transition-state theory on rev-vdW-DF2//r2SCAN+rVV10 run on clean ruthenium (0001) surface, reaction HfCl4 → HfCl3* + Cl* at a full inhibitor layer of 1,3-dimethylimidazol-2-ylidene (bound by IMe → C5H7N2* + ½ H2; 3.8 per nm²), 1.57 nm² surface unit cell, gas-phase pressure of 10 Pa (remark: not checked against measurements; an unconfirmed saddle; the product can fall back, so it assumes a further step that takes 1 s; with estimated vibrations) finished: log10 of the net rate per site in s⁻¹ at 150 °C, ignoring competing reactions = -24.9, log10 of the net rate per site in s⁻¹ at 250 °C, ignoring competing reactions = -22.6, log10 of the net rate per site in s⁻¹ at 350 °C, ignoring competing reactions = -21.1
transition-state theory on r2SCAN+rVV10 run on clean copper (111) surface, reaction [C2H5S]* + Ru(tmm)(CO)3 → [C2H5S]Ru(tmm)(CO)2* + CO (Ru(tmm)(CO)3 = tricarbonyl(trimethylenemethane)ruthenium) at a full inhibitor layer of ethanethiol (bound by EtSH → C2H5S* + ½ H2; 6.1 per nm²), less one molecule per cell,, 1.48 nm² surface unit cell, gas-phase pressure of 10 Pa (remark: not checked against measurements; from a constrained structure, not a true saddle; with estimated vibrations) finished: log10 of the net rate per site in s⁻¹ at 150 °C, ignoring competing reactions = -18.5, log10 of the net rate per site in s⁻¹ at 250 °C, ignoring competing reactions = -15.1, log10 of the net rate per site in s⁻¹ at 350 °C, ignoring competing reactions = -12.7
transition-state theory on rev-vdW-DF2//r2SCAN+rVV10 run on a-HfO2 slab with 6.7 surface OH per nm², reaction O-H* + HfCl4 → O-HfCl3* + HCl at a full inhibitor layer of ethanol (bound by EtOH + OH* → C2H5O* + H2O; 5.9 per nm²), 1.19 nm² surface unit cell, gas-phase pressure of 10 Pa (remark: not checked against measurements; one patch of a glass that a learned potential made; with estimated vibrations) finished: log10 of the net rate per site in s⁻¹ at 150 °C, ignoring competing reactions = -14.8, log10 of the net rate per site in s⁻¹ at 250 °C, ignoring competing reactions = -12.2, log10 of the net rate per site in s⁻¹ at 350 °C, ignoring competing reactions = -10.4
transition-state theory on rev-vdW-DF2//r2SCAN+rVV10 run on bare W(110), reaction HfCl4 → HfCl3* + Cl* at a full inhibitor layer of benzotriazole (bound by benzotriazole → C6H5N3*; 2.0 per nm²), 1.48 nm² cell, gas at 10 Pa (remark: not checked against measurements; the product can fall back, so it assumes a further step that takes 1 s; with estimated vibrations) finished: log10 of the net rate per site in s⁻¹ at 150 °C, ignoring competing reactions = 4.1, log10 of the net rate per site in s⁻¹ at 250 °C, ignoring competing reactions = 1.5, log10 of the net rate per site in s⁻¹ at 350 °C, ignoring competing reactions = -0.9